First-principles data

crystal  system  functional  remark  ¹⁷O QCC (C_Q) [MHz]
In-Ga-Zn oxide (amorphous, 2:1:3 metal atomic ratio)  O atom (bonded to 1 In and 2 Ga; 3.40 Å from the defect) at an O vacancy (charge 0; the missing O was bonded to 3 In; nearest metals In at 1.9 Å, In at 2.0 Å, In at 2.6 Å, Ga at 2.7 Å and Ga at 3.2 Å)  HSE06 on r²SCAN geometries  such values missed their lab check; a learned potential made the glass  4.10
amorphous In-Ga oxide (In:Ga = 1:1)  O atom (bonded to 2 In and 1 Ga at 1.83 to 2.16 Å), defect-free, quenched sample 5  r²SCAN with semicore states  such values missed their lab check; a learned potential made the glass; the sign means little, as η is near 1  3.64
amorphous In-Ga oxide (In:Ga = 1:2)  O atom (bonded to 2 In and 2 Ga; 2.43 Å from the defect) at an O vacancy holding one H (charge +1; as H on metal; the missing O was bonded to 3 In and 1 Ga; nearest metals Ga at 1.9 Å, In at 2.1 Å, In at 2.3 Å, In at 2.7 Å and In at 3.6 Å)  HSE06 on r²SCAN geometries  such values missed their lab check; a learned potential made the glass  3.16
In-Ga-Zn oxide (amorphous, 3:1:1 metal atomic ratio)  O atom (bonded to 3 In; to 4 In without the defect; 3.51 Å from the defect) at an O vacancy with one H 2.7 Å away (charge -1; as H on metal; the missing O was bonded to 2 In and 1 Ga; the metals nearest to the vacant site are In at 1.5 Å, Ga at 1.7 Å, In at 2.9 Å, Zn at 3.2 Å and In at 3.3 Å)  LAK on r²SCAN geometries  such values missed their lab check; a learned potential made the glass; metals trap two of the electrons, and in HSE06 such forms are almost never as stable as charge +1; includes a lasting rearrangement of the glass  3.53